saddle point for cleavage of the Ge-Se bond of the GeH₂(OH)-SeGeH₃ model cluster of GeSe by H2O, in aqueous solution, 3 further explicit waters, in pure water, direct path with no adduct; at this point: Ge-O forms, Ge-Se breaks and H transfer / ωB97M-V/SMD//B3LYP-D4 / Ge-Se Wiberg bond order (bond to the leaving group) 0.33 / intrinsic atomic orbital charge on the central Ge 1.06 e / intrinsic atomic orbital charge on the leaving Se -0.78 e / Ge-O Wiberg bond order (forming bond) 0.58